First-principles data

Crystal  System  Functional  Remark  Standard Gibbs energy change at 25 °C [kJ mol⁻¹]
aqueous conversion of [Co(NO3)(H2O)5]²⁺ (octahedral, singlet, ligand bound by 1 O) to [Co(NO3)(H2O)5]²⁺ (pentagonal bipyramidal, quintet, ligand bound by 2 O)  ligand, in any protonation state: nitrate  ωB97M-V/SMD//B3LYP-D4 with no outer waters  not checked against measurements  46.4
aqueous conversion of [Y(H2PO4)(H2O)7]²⁺ (square antiprismatic, singlet, ligand bound by 1 phosphoryl O, protonated at phosphoryl O ×2) to [Y(H2PO4)(H2O)8]²⁺ (tricapped trigonal prismatic, singlet, ligand bound by 1 phosphoryl O, protonated at phosphoryl O ×2)  balanced by liquid water; ligand, in any protonation state: phosphate  LC-ωPBE-D3(BJ)/SMD//B3LYP-D4 with no outer waters  not checked against measurements  18.7
aqueous conversion of [YF4(H2O)3]⁻ (distorted capped trigonal prismatic, singlet) to [YF4(H2O)2]⁻ (octahedral, singlet)  balanced by liquid water  PBE0-D3(BJ)/SMD//B3LYP-D4 with no outer waters  not checked against measurements  -19.6
the aqueous conversion of [Zr(H2NSO3)(OH)3(H2O)3] (capped octahedral, singlet, ligand bound by 1 sulfuryl O) to [Zr(H2NSO3)(OH)3(H2O)2] (octahedral, singlet, ligand bound by 1 sulfuryl O)  balanced by liquid water; ligand, in any protonation state: sulfamate  PBE0-D3(BJ)/SMD//B3LYP-D4 with no outer waters  not checked against measurements  -21.2
aqueous conversion of [WO2(C3H2O4)(OH)(H2O)]⁻ (distorted octahedral, singlet, ligand bound by 2 carboxyl O) to [WO2(C3H2O4)(OH)]⁻ (trigonal bipyramidal, singlet, ligand bound by 2 carboxyl O)  balanced by liquid water; ligand, in any protonation state: malonate  LC-ωPBE-D3(BJ)/SMD//B3LYP-D4 with no outer waters  not checked against measurements  5.6
the aqueous conversion of [Ni(C4H5NO4)(H2O)3] (octahedral, triplet, ligand bound by 1 amine N and 2 carboxyl O) to [Ni(C4H5NO4)(H2O)4] (octahedral, triplet, ligand bound by 1 amine N and 1 carboxyl O)  balanced by liquid water; ligand, in any protonation state: L-aspartate  LC-ωPBE-D3(BJ)/SMD//B3LYP-D4 with no outer waters  not checked against measurements  26.5
the aqueous conversion of [GaF4(H2O)2]⁻ (octahedral, singlet) to [GaF4]⁻ (tetrahedral, singlet)  balanced by liquid water  ωB97M-V/SMD//B3LYP-D4 with no outer waters  not checked against measurements  -16.4
aqueous conversion of [VO(C6H5O2)(OH)(H2O)2]⁺ (distorted octahedral, singlet, ligand bound by 1 phenolic O and 1 phenolic OH, protonated at coordinated phenolic O) to [VO2(C6H6O2)(H2O)3]⁺ (octahedral, singlet, ligand bound by 1 phenolic OH, protonated at coordinated phenolic O and phenolic O)  balanced by liquid water; ligand, in any protonation state: catecholate  ωB97M-V/SMD//B3LYP-D4 with no outer waters  not checked against measurements  31.2
aqueous conversion of [In(NH3)(OH)(H2O)4]²⁺ (octahedral, singlet) to [In(NH3)(OH)(H2O)3]²⁺ (trigonal bipyramidal, singlet)  balanced by liquid water  PBE0-D3(BJ)/SMD//B3LYP-D4 with no outer waters  not checked against measurements  18.4
the aqueous conversion of [Cu(C5H7O2)(OH)(H2O)3] (octahedral, doublet, ligand bound by 2 carbonyl O) to [Cu(C5H7O2)(OH)(H2O)2] (square pyramidal, doublet, ligand bound by 2 carbonyl O)  balanced by liquid water; ligand, in any protonation state: acetylacetonate  ωB97M-V/SMD//B3LYP-D4 with 12 explicit outer waters and a learned potential's vibrations  not checked against measurements; unsure by about 10 kJ/mol  3.0
the aqueous conversion of [Pb(SO4)(H2O)3] (distorted seesaw, singlet, ligand bound by 1 sulfuryl O) to [Pb(SO4)(H2O)4] (square pyramidal, singlet, ligand bound by 1 sulfuryl O)  balanced by liquid water; ligand, in any protonation state: sulfate  ωB97M-V/SMD//B3LYP-D4 with no outer waters  not checked against measurements  9.8
aqueous conversion of [Ba(C2H6O7P2)(H2O)6] (distorted capped square antiprismatic, singlet, ligand bound by 1 alcohol OH and 2 phosphoryl O, protonated at coordinated alcohol O and phosphoryl O ×2) to [Ba(C2H6O7P2)(H2O)7] (capped square antiprismatic, singlet, ligand bound by 2 phosphoryl O, protonated at alcohol O and phosphoryl O ×2)  balanced by liquid water; ligand, in any protonation state: 1-hydroxyethane-1,1-diphosphonate  LC-ωPBE-D3(BJ)/SMD//B3LYP-D4 with no outer waters  not checked against measurements  20.8
aqueous conversion of [Zr(HPO4)(OH)3(H2O)2]⁻ (distorted octahedral, singlet, ligand bound by 1 phosphoryl O, protonated at phosphoryl O) to [Zr(H2PO4)(OH)4(H2O)]⁻ (octahedral, singlet, ligand bound by 1 phosphoryl O, protonated at phosphoryl O ×2)  balanced by liquid water; ligand, in any protonation state: phosphate  LC-ωPBE-D3(BJ)/SMD//B3LYP-D4 with no outer waters  not checked against measurements  9.6
the aqueous conversion of [Fe(C3H2O4)(H2O)4] (octahedral, quintet, ligand bound by 2 carboxyl O) to [Fe(C3H2O4)(H2O)3] (trigonal bipyramidal, quintet, ligand bound by 2 carboxyl O)  balanced by liquid water; ligand, in any protonation state: malonate  PBE0-D3(BJ)/SMD//B3LYP-D4 with no outer waters  not checked against measurements  3.7
aqueous conversion of [Bi(HO2)(OH)(H2O)3]⁺ (square pyramidal, singlet, ligand bound by 1 O, protonated at O) to [Bi(HO2)(OH)(H2O)5]⁺ (pentagonal bipyramidal, singlet, ligand bound by 1 O, protonated at O)  balanced by liquid water; ligand, in any protonation state: peroxide  ωB97M-V/SMD//B3LYP-D4 with 12 explicit outer waters and a learned potential's vibrations  not checked against measurements; unsure by about 10 kJ/mol  4.0
the aqueous conversion of [Cu(SO4)(H2O)3]⁻ (roughly tetrahedral, singlet, ligand bound by 1 sulfuryl O) to [Cu(SO4)(H2O)]⁻ (linear, singlet, ligand bound by 1 sulfuryl O)  balanced by liquid water; ligand, in any protonation state: sulfate  ωB97M-V/SMD//B3LYP-D4 with no outer waters  not checked against measurements  -5.6